monoclinic SnSTe [C2/m] | rVV10 | electronic DOS in a window of about ±0.2 eV centered on the Fermi energy: 0.328 states/eV per atom
Ba2TiMnSe6 [P-3m1], +1.5% biaxial strain in the (0001) plane | DFT (LDA) (remark: not the ground state) | net magnetization: 0.3 Bohr magnetons per atom